Computed values

Formula	Symmetry	Method	Result
GaCu8Ge2	Immm	r²SCAN	worst-axis ρ0λ 14.0 ×10⁻¹⁶ Ω m²
CsTl2Zn2Cl7	R32	r²SCAN+rVV10	conduction-band effective mass 0.90 mₑ
Mo3MgS4	P-1	r²SCAN	mean Bader effective charge QB of Mg 1.70 e; mean Bader effective charge QB of Mo 0.95 e; mean Bader effective charge QB of S -1.14 e
Co2ThGeC	Cmcm	r²SCAN	mean energy of the filled germanium 4s states measured from the Fermi level -9.50 eV; germanium 4p occupation number per atom 3.0; mean energy of the filled germanium 4p states measured from the Fermi level -3.65 eV; carbon 2p occupation number per atom 3.1; mean energy of the filled carbon 2p states measured from the Fermi level -4.15 eV
CaSr3I2Br6	C2/m	r²SCAN+rVV10	computed smallest valence-to-conduction band separation at the same k-point 4.52 eV; computed band gap including spin-orbit coupling 4.33 eV
ZnKSbS3	P21/m	r²SCAN+rVV10	ΔHf -0.85 eV per atom
CuBi2CaBa2F14	C2/c	r²SCAN shifted to the HSE06 gap	refractive index n (λ → ∞) 1.56; high-frequency dielectric constant ε∞ 2.43; refractive index at a wavelength of 589 nm 1.57; birefringence in the long-wavelength limit 0.010; birefringence Δn at 589 nm 0.011; Abbe number 75
Na6TiI8	R-3m	r²SCAN+U+rVV10	Js 0.046 T
Ca2Sr	I4/mmm	r²SCAN	visible light transmittance of a 10 nm film 66 %; hyperbolic bandwidth 0.00 eV; average interband ε₂ between 800 and 2500 nm 19
Ca2SrF7	Cm	r²SCAN shifted to the HSE06 gap	computed offset of the absorption onset above the band gap 0.04 eV; E_onset (direct absorption, α = 10/μm) 2.98 eV; direct-transition absorption coefficient α(589 nm) 0.00 per μm; maximum theoretical PV efficiency for a 0.5-micrometer-thick absorber (direct absorption only) 5.8 %
SnCuCa	Pnma	r²SCAN	volume 22.0 Å³/atom
TaClF8	Pcca	r²SCAN+rVV10 shifted to the HSE06 gap	index of refraction along a at a wavelength of 589 nm 1.62; real part of the refractive index for E ∥ b at 589 nm 1.54; index of refraction along c at a wavelength of 589 nm 1.63